First-principles data

| crystal | theory | length of the N-Cl bond to the dissociating ligand before dissociation [angstrom] | summed Wiberg-Mayer bond order to the departing ligand | reciprocal of the compliance constant of the bond that breaks [N/m] | sum of Bader atomic charges over the leaving ligand in the reactant [e] | vertical electronic dissociation energy (unrelaxed fragments) [kJ mol⁻¹] |
|---|---|---|---|---|---|---|
| the gas-phase reaction NCl → N + Cl | PBE0-D3(BJ) | 1.604 | 1.53 | 438 | 0.20 | 299 |